| Compound | Functional | Remark | Result |
|---|---|---|---|
| Al(C2H5)2Br/γ-TiAl(110) (Al-terminated) | rev-vdW-DF2 | some starts fell apart, so it may be short-lived | zero-point energy change on adsorption 0 eV; net Bader charge on the adsorbate -1.10 e; work function change on adsorption (one adsorbate per 1.37 nm²) 0.09 eV; highest harmonic wavenumber of the adsorbate 3000 cm-1 |
| CH3CH2CH2CH3 on Al-terminated θ-CuAl2(001) | rev-vdW-DF2 | - | zero-point energy change on adsorption 0 eV; net Bader charge on the adsorbate -0.08 e; work function change on adsorption (one adsorbate per 1.46 nm²) -0.12 eV; highest harmonic wavenumber of the adsorbate 3000 cm-1 |
| MoOBr3 on the Mo/Si-terminated (110) surface of tetragonal MoSi2 | rev-vdW-DF2 | - | zero-point energy change on adsorption 0.02 eV; net Bader charge on the adsorbate -1.22 e; work function change on adsorption (one adsorbate per 1.25 nm²) 0.38 eV; highest harmonic wavenumber of the adsorbate 679 cm-1 |
| CH3 adsorbed on the Co/Si-terminated CoSi(100) surface | rev-vdW-DF2 | - | zero-point energy change on adsorption 0.15 eV; net Bader charge on the adsorbate -0.63 e; work function change on adsorption (one adsorbate per 1.17 nm²) -0.23 eV; highest harmonic wavenumber of the adsorbate 3035 cm-1 |
| atomic Br adsorbed on Mo(321) | rev-vdW-DF2 | - | zero-point energy change on adsorption 0.02 eV; net Bader charge on the adsorbate -0.52 e; work function change on adsorption (one adsorbate per 1.11 nm²) 0.14 eV; highest harmonic wavenumber of the adsorbate 172 cm-1 |
| CH2CNH(ads) on CoSi2(111) with Si termination | rev-vdW-DF2 | - | zero-point energy change on adsorption 0.1 eV; net Bader charge on the adsorbate -1.17 e; work function change on adsorption (one adsorbate per 1.12 nm²) -0.72 eV; highest harmonic wavenumber of the adsorbate 3337 cm-1 |
| CO2 adsorbate on Ru(0001) | rev-vdW-DF2 | - | zero-point energy change on adsorption -0.02 eV; net Bader charge on the adsorbate -0.87 e; work function change on adsorption (one adsorbate per 1.02 nm²) 0.36 eV; highest harmonic wavenumber of the adsorbate 1289 cm-1 |
| C2H6 adsorbed on Si-terminated NbSi2(10-12) | rev-vdW-DF2 | - | zero-point energy change on adsorption 0.01 eV; net Bader charge on the adsorbate -0.03 e; work function change on adsorption (one adsorbate per 1.53 nm²) -0.05 eV; highest harmonic wavenumber of the adsorbate 3005 cm-1 |
| C2H2 adsorbate on Rh(211) | rev-vdW-DF2 | - | zero-point energy change on adsorption 0.07 eV; net Bader charge on the adsorbate -0.33 e; work function change on adsorption (one adsorbate per 1.07 nm²) -0.20 eV; highest harmonic wavenumber of the adsorbate 2968 cm-1 |
| CH3NH2 adsorbate on W(110) | rev-vdW-DF2 | - | zero-point energy change on adsorption 0.08 eV; net Bader charge on the adsorbate 0.05 e; work function change on adsorption (one adsorbate per 1.14 nm²) -0.83 eV; highest harmonic wavenumber of the adsorbate 3373 cm-1 |
| adsorbed CH3NCH2 on Si-terminated C54-TiSi2(111) | rev-vdW-DF2 | - | zero-point energy change on adsorption 0.07 eV; net Bader charge on the adsorbate -1.24 e; work function change on adsorption (one adsorbate per 1.36 nm²) -0.49 eV; highest harmonic wavenumber of the adsorbate 3013 cm-1 |
| Ni(PF3)4 adsorbed on the Ni/Si-terminated NiSi(111) surface | rev-vdW-DF2 | - | zero-point energy change on adsorption 0.01 eV; net Bader charge on the adsorbate -0.11 e; work function change on adsorption (one adsorbate per 1.54 nm²) -0.04 eV; highest harmonic wavenumber of the adsorbate 894 cm-1 |